Calculated properties

barite-type barium selenate, (100) surface, 13.7 Å thick film by vdW-DF2 → EA 2.43 eV
monoclinic ZrTiO<sub>4</sub> (zirconium titanate) [#4], (001) surface, 10.1 Å thick film by vdW-DF-cx → EA 1.53 eV
Sb<sub>2</sub>OS<sub>2</sub> (antimony oxysulfide), ultrathin sheet by DFT-PBEsol → EA 3.53 eV
tetragonal Pb<sub>2</sub>SnSe<sub>3</sub> [#139], (100) surface, 8.6 Å thick film by optB86b-vdW → EA 3.90 eV
Ge2STe [Cm], (010) surface, 12.1 Å film by DFT-r2SCAN → EA 4.08 eV
WS3 [P4/ncc], sheet, 2 layers by rev-vdW-DF2 → EA 4.94 eV
γ-yttrium disilicate [#14], (010) surface, 5.4 Å thick film by rev-vdW-DF2 → EA 2.87 eV
3C-silicon carbide [#216], (110) surface, 15.5 Å layer with hydrogen surface passivation by DFT-r2SCAN → EA 3.18 eV
trigonal GeSi<sub>2</sub>C<sub>2</sub>Sn [#156], (11-20) surface, 5.2 Å thick film by DFT-PBE → EA 4.33 eV
InAl2AsSb2 [I-4m2], (100) surface, 8.6 Å film by DFT (LDA) → EA 4.33 eV
In3GaP4 [Cm], (010) surface, 6.1 Å film by DFT-PBEsol → EA 4.39 eV
ZnO (zinc oxide), (10-10) surface, 5.6 Å thick film by HSE06@PBE → EA 4.38 eV; vs experiment: electron affinity = 4.6 eV (single crystal, (10-10) face, sputtered and annealed, extrapolated to time zero after annealing, ARUPS)
α-tin [#227], (111) surface, 11.3 Å layer with hydrogen surface passivation by r2SCAN+rVV10 → EA 4.41 eV
AlN (aluminum nitride), (10-10) surface, 8.1 Å thick film by r2SCAN+D3(BJ) → EA 2.73 eV; vs experiment: AlN (P63mc): electron affinity = 1.9 eV
LiNbO3-type lithium tantalate, (11-20) surface, 10.3 Å thick film by PW91 → EA 3.40 eV
orthorhombic GaAl<sub>4</sub>Sb<sub>5</sub> [#44], (010) surface, 10.9 Å thick film by DFT (LDA) → EA 4.41 eV
rhombohedral Cd<sub>3</sub>Hg<sub>2</sub>S<sub>3</sub>Se<sub>2</sub> [#160], (11-20) surface, 4.3 Å thick film by PBE+D3(BJ) → EA 3.83 eV
trigonal Pb<sub>3</sub>C<sub>2</sub>Ge [#156], (11-20) surface, 6.0 Å thick film by DFT-PBE → EA 3.51 eV
orthorhombic In<sub>2</sub>AlAs<sub>2</sub>Sb [#44], (100) surface, 6.5 Å thick film by DFT-PBE → EA 4.54 eV
Ge (germanium), (111) surface, 16.6 Å layer with hydrogen surface passivation by HSEsol → EA 4.04 eV
wurtzite gallium phosphide [#186], (10-10) surface, 10.1 Å thick film by DFT-r2SCAN → EA 3.76 eV; vs experiment: GaP (F-43m): electron affinity = 4 eV (300 K)
chalcopyrite Ga<sub>2</sub>PAs, (110) surface, 13.7 Å thick film by DFT-r2SCAN → EA 4.25 eV
rhombohedral HgZn<sub>4</sub>Se<sub>3</sub>Te<sub>2</sub> [#160], (11-20) surface, 8.3 Å thick film by DFT-PBE → EA 3.84 eV
brannerite-type cadmium metavanadate [#12], (010) surface, 7.1 Å thick film by DFT-PBE → EA 4.71 eV